Calculated properties

Task: estimate the DFT-PBE result for RuCo3N [C2].
Answer: first-shell ⟨d⟩ at the Co site 1.857 Å